Calculated properties

We ran r2SCAN on Sn2Pt2Rh4B [I4/mmm] and found that its computed Eg is 0.00 eV. We ran r2SCAN on Sn4Pd3IrCa2 [P-4m2] and found that its computed Eg is 0.00 eV. We ran HSE06 on C3H7MnNO7 [P2_12_12_1] and found that its computed Eg is 4.93 eV. We ran HSE06 on MoCrO4Cl [C2/m] and found that its computed Eg is 3.87 eV. We ran HSE06 on half-Heusler CuMgSb and found that its computed Eg is 0.00 eV. We ran HSE06 on ZnBe3O4 [I-42m] and found that its computed Eg is 6.37 eV. When KTl2Sc3F12 [R-3m] is calculated with HSE06, the computed Eg is 6.61 eV. We ran HSE06 on InCs3As2 [Ibam] and found that its computed Eg is 1.18 eV. When CeLi2I6 [P-31m] is calculated with r2SCAN+rVV10, the computed Eg is 0.95 eV. We ran r2SCAN on Zn2Pd3Mg3 [Immm] and found that its computed Eg is 0.00 eV. When In3Cu2Sc3 [P-62m] is calculated with r2SCAN, the computed Eg is 0.00 eV. When InMg5 [Cmmm] is calculated with r2SCAN, the computed Eg is 0.00 eV.